Simulation summary

When Ga4CrLa in No. 51 is calculated with GGA-PBE, the average volume per atom is 19.4 Å3/atom.
When WPb2O5 in No. 12 is calculated with GGA-PBEsol, the average volume per atom is 17.4 Å3/atom.
We ran GGA-PBEsol on Al6Cu5Ag in No. 47 and found that its D(E) averaged from about 0.4 eV below to about 0.4 eV above EF is 0.269 states/eV per atom.
We ran GGA-PBEsol on Cu3Ir in No. 25 and found that its average volume per atom is 12.2 Å3/atom.